Simulation summary

mBEEF predicts that the neutral point defect V_{Se} in ordered Mg0.75Cd0.25S0.5Se0.5 (space group Cmm2, orthorhombic) (32-atom cell) has a theoretical largest gap near EF of 2.633 eV and a theoretical gap between the highest occupied and lowest unoccupied levels of 2.633 eV. LDA gives lithium niobite (space group P6_3/mmc, hexagonal) a theoretical largest gap near EF of 2.098 eV and a theoretical gap between the highest occupied and lowest unoccupied levels of 1.622 eV.